Computed values

amorphous Si3N4 with 4.3 NH2 and 4.3 NH per nm², reaction NH2* + aniline → NHPh* + NH3, 1.16 nm² cell, gas at 10 Pa / transition-state theory on optB88-vdW//r²SCAN+rVV10 (remark: not checked against measurements; its edge-sharing tetrahedra may be unusually reactive; one patch of a glass that a learned potential made; the slab has a lower form; with estimated vibrations) / E$_{a}$,des of the gaseous product at 250 °C (Arrhenius) 0.51 eV / log10 k in s⁻¹ for the product desorption step at 250 °C 11.5
amorphous SiO$_{2}$ with 4.1 OH per 100 Å² of surface, reaction O-H* + Ru(EtCp)(dmpd) → O-Ru(EtCp)* + Hdmpd (Ru(EtCp)(dmpd) = (2,4-dimethylpentadienyl)(ethylcyclopentadienyl)ruthenium), 1.45 nm² surface unit cell, gas-phase pressure of 10 Pa / transition-state theory on ωB97M-V//r²SCAN+rVV10 (remark: not checked against measurements; one patch of a glass that a learned potential made; the slab has a lower form) / E$_{a}$,des of the gaseous product at 250 °C (Arrhenius) 1.54 eV / log10 k in s⁻¹ for the product desorption step at 250 °C 4.8
amorphous HfO2 with 6.7 OH per nm², reaction O-H* + HfCpCl3 → O-HfCl3* + CpH (HfCpCl3 = trichloro(cyclopentadienyl)hafnium) at a full inhibitor layer of bis(dimethylamino)dimethylsilane (bound by SiMe2(NMe2)2 + H* → SiC4H12N* + C2H7N; 1.7 per nm²), less one molecule per cell,, 1.19 nm² cell, gas at 10 Pa / transition-state theory on optB88-vdW//r²SCAN+rVV10 (remark: not checked against measurements; includes a rearrangement of the surface; one patch of a glass that a learned potential made; other bonds change too; with estimated vibrations) / E$_{a}$,des of the gaseous product at 250 °C (Arrhenius) 0.80 eV / log10 k in s⁻¹ for the product desorption step at 250 °C 9.1
amorphous Ta$_{2}$O$_{5}$ with 4.7 OH per 100 Å² of surface, reaction [C2H5O]* + MoO2Cl2 → Cl* + [C2H5O]MoO2Cl at a full inhibitor layer of ethanol (bound by EtOH + OH* → C2H5O* + H2O; 4.7 per nm²), less one molecule per cell,, 1.27 nm² surface unit cell, gas-phase pressure of 10 Pa / transition-state theory on optB88-vdW//r²SCAN+rVV10 (remark: not checked against measurements; in the adsorbed product the ligand only bridges to the surface; one patch of a glass that a learned potential made; the slab has a lower form; with estimated vibrations) / E$_{a}$,des of the gaseous product at 400 °C (Arrhenius) 1.00 eV / log10 k in s⁻¹ for the product desorption step at 400 °C 12.6